First-principles data

formula, space group, theory, result
Ag1 Bi1 F6 Sr1, P4_2nm, DFT-r2SCAN, 2p-projected electron count per F site in the occupied bands 5.7; normalized first moment of the occupied F 2p projected density of states about the VBM -3.82 eV
Br1 Cl2 O1 Ta1, C2/m, r2SCAN+rVV10, 5d-projected electron count per Ta site in the occupied bands 2.6; normalized first moment of the occupied Ta 5d projected density of states about the VBM -3.15 eV; 2p-projected electron count per O site in the occupied bands 4.8; normalized first moment of the occupied O 2p projected density of states about the VBM -2.75 eV; 4p-projected electron count per Br site in the occupied bands 5.2; normalized first moment of the occupied Br 4p projected density of states about the VBM -1.12 eV
Cu4 Si2 Sr1, Cmmm, DFT-r2SCAN, 3d-projected electron count per Cu site in the occupied bands 9.8; occupied Cu 3d band center relative to the Fermi level -3.31 eV; 3p-projected electron count per Si site in the occupied bands 3.5; occupied Si 3p band center relative to the Fermi level -3.20 eV
Se1 Y2 Zn2, R-3m, DFT-r2SCAN, 4d-projected electron count per Y site in the occupied bands 2.3; occupied Y 4d band center relative to the Fermi level -2.30 eV; 3d-projected electron count per Zn site in the occupied bands 9.9; occupied Zn 3d band center relative to the Fermi level -7.22 eV; 4p-projected electron count per Se site in the occupied bands 4.7; occupied Se 4p band center relative to the Fermi level -4.47 eV
Ir2Te2BrCl, Pmm2, r2SCAN+rVV10, 4p-projected electron count per Br site in the occupied bands 5.3; occupied Br 4p band center relative to the Fermi level -3.32 eV; 3p-projected electron count per Cl site in the occupied bands 5.4; occupied Cl 3p band center relative to the Fermi level -3.74 eV
Cu1 Mn3 O8, R-3m, r2SCAN+U+rVV10, 3d-projected electron count per Cu site in the occupied bands 8.9; occupied Cu 3d band center relative to the Fermi level -4.96 eV; 3d-projected electron count per Mn site in the occupied bands 4.8; occupied Mn 3d band center relative to the Fermi level -3.85 eV; 2p-projected electron count per O site in the occupied bands 4.8; occupied O 2p band center relative to the Fermi level -2.91 eV
Ge2 Ni1 Sc2, C2/m, DFT-r2SCAN, 4p-projected electron count per Ge site in the occupied bands 3.2; occupied Ge 4p band center relative to the Fermi level -3.21 eV
Sm4GaSbS9, Aea2, DFT-r2SCAN, 5p-projected electron count per Sb site in the occupied bands 2.4; 3p-projected electron count per S site in the occupied bands 4.7; normalized first moment of the occupied S 3p projected density of states about the VBM -1.91 eV
SrLaAsS, R3m, r2SCAN+rVV10, 5d-projected electron count per La site in the occupied bands 1.9; 4f-projected electron count per La site in the occupied bands 0.2; normalized first moment of the occupied La 4f projected density of states about the VBM -1.02 eV; 4s-projected electron count per As site in the occupied bands 1.6; normalized first moment of the occupied As 4s projected density of states about the VBM -8.89 eV; 4p-projected electron count per As site in the occupied bands 4.3
Ge2 Hf1 O8 Ti1, I-4m2, DFT-r2SCAN, 4p-projected electron count per Ge site in the occupied bands 0.9; normalized first moment of the occupied Ge 4p projected density of states about the VBM -3.85 eV; 2p-projected electron count per O site in the occupied bands 5.0; normalized first moment of the occupied O 2p projected density of states about the VBM -2.27 eV
Ce1 Gd1 S3, Pnma, DFT-r2SCAN, 5d-projected electron count per Ce site in the occupied bands 1.8; 4f-projected electron count per Ce site in the occupied bands 1.2; normalized first moment of the occupied Ce 4f projected density of states about the VBM -0.36 eV; 5d-projected electron count per Gd site in the occupied bands 1.8; 4f-projected electron count per Gd site in the occupied bands 7.1; normalized first moment of the occupied Gd 4f projected density of states about the VBM -5.29 eV
Hf1 Nb15, Pm-3m, DFT-r2SCAN, 5d-projected electron count per Hf site in the occupied bands 2.9; occupied Hf 5d band center relative to the Fermi level -1.60 eV; 4d-projected electron count per Nb site in the occupied bands 4.2; occupied Nb 4d band center relative to the Fermi level -1.63 eV
In1 Pt9 Sc2, P4/mmm, DFT-r2SCAN, 5p-projected electron count per In site in the occupied bands 2.1; occupied In 5p band center relative to the Fermi level -4.69 eV
Am7 O12, R-3, DFT-r2SCAN, 6d-projected electron count per Am site in the occupied bands 1.2; occupied Am 6d band center relative to the Fermi level -4.43 eV; 5f-projected electron count per Am site in the occupied bands 6.1; occupied Am 5f band center relative to the Fermi level -1.18 eV; 2p-projected electron count per O site in the occupied bands 4.7; occupied O 2p band center relative to the Fermi level -3.88 eV
Mn1 O4 Rh1, P2_1/c, r2SCAN+U, 3d-projected electron count per Mn site in the occupied bands 4.8; occupied Mn 3d band center relative to the Fermi level -4.97 eV; 4d-projected electron count per Rh site in the occupied bands 6.9; occupied Rh 4d band center relative to the Fermi level -3.69 eV; 2p-projected electron count per O site in the occupied bands 4.9; occupied O 2p band center relative to the Fermi level -4.25 eV
Au5 In1 Sb2, P2_1/m, DFT-r2SCAN, 5d-projected electron count per Au site in the occupied bands 9.7; occupied Au 5d band center relative to the Fermi level -4.54 eV; 5s-projected electron count per In site in the occupied bands 1.6; occupied In 5s band center relative to the Fermi level -4.59 eV; 5p-projected electron count per In site in the occupied bands 1.7; occupied In 5p band center relative to the Fermi level -4.03 eV
C12H8Br2S, Pc, r2SCAN+rVV10, 2p-projected electron count per C site in the occupied bands 3.1; 1s-projected electron count per H site in the occupied bands 0.7; normalized first moment of the occupied H 1s projected density of states about the VBM -6.34 eV; 3p-projected electron count per S site in the occupied bands 3.8; normalized first moment of the occupied S 3p projected density of states about the VBM -4.54 eV; 4p-projected electron count per Br site in the occupied bands 5.0
Ag3 S4 V1, C2/c, DFT-r2SCAN, 4d-projected electron count per Ag site in the occupied bands 9.8; normalized first moment of the occupied Ag 4d projected density of states about the VBM -3.58 eV; 3d-projected electron count per V site in the occupied bands 3.7; normalized first moment of the occupied V 3d projected density of states about the VBM -2.82 eV; 3p-projected electron count per S site in the occupied bands 4.7; normalized first moment of the occupied S 3p projected density of states about the VBM -3.00 eV
Cr4 La1 O12 Y3, Pm, r2SCAN+U, 5d-projected electron count per La site in the occupied bands 1.2; normalized first moment of the occupied La 5d projected density of states about the VBM -3.74 eV; 4f-projected electron count per La site in the occupied bands 0.2; normalized first moment of the occupied La 4f projected density of states about the VBM -2.61 eV; 4d-projected electron count per Y site in the occupied bands 1.2; normalized first moment of the occupied Y 4d projected density of states about the VBM -3.69 eV
Ag1 Al2 In1 Sc4, R-3m, DFT-r2SCAN, 3d-projected electron count per Sc site in the occupied bands 1.9; occupied Sc 3d band center relative to the Fermi level -1.74 eV; 4d-projected electron count per Ag site in the occupied bands 9.7; occupied Ag 4d band center relative to the Fermi level -5.27 eV; 5s-projected electron count per In site in the occupied bands 1.2; occupied In 5s band center relative to the Fermi level -6.27 eV
Ba2 Cu2 Zn15, R-3m, DFT-r2SCAN, 5p-projected electron count per Ba site in the occupied bands 6.0; occupied Ba 5p band center relative to the Fermi level -13.16 eV; 3d-projected electron count per Cu site in the occupied bands 9.8; occupied Cu 3d band center relative to the Fermi level -2.94 eV; 3d-projected electron count per Zn site in the occupied bands 10; occupied Zn 3d band center relative to the Fermi level -7.55 eV
Ge1 O1 S1 Y3, P2_1/m, DFT-r2SCAN, 2p-projected electron count per O site in the occupied bands 4.9; occupied O 2p band center relative to the Fermi level -5.53 eV; 3p-projected electron count per S site in the occupied bands 4.7; occupied S 3p band center relative to the Fermi level -4.94 eV
Ag2 Ca1 Pd1, Cmcm, DFT-r2SCAN, 4d-projected electron count per Pd site in the occupied bands 9.7; occupied Pd 4d band center relative to the Fermi level -2.54 eV; 4d-projected electron count per Ag site in the occupied bands 9.9; occupied Ag 4d band center relative to the Fermi level -4.78 eV
KTi2SbO6, C2/c, DFT-r2SCAN, 3p-projected electron count per K site in the occupied bands 6.0; normalized first moment of the occupied K 3p projected density of states about the VBM -11.64 eV; 3d-projected electron count per Ti site in the occupied bands 2.1; normalized first moment of the occupied Ti 3d projected density of states about the VBM -3.17 eV; 5s-projected electron count per Sb site in the occupied bands 1.5; normalized first moment of the occupied Sb 5s projected density of states about the VBM -5.54 eV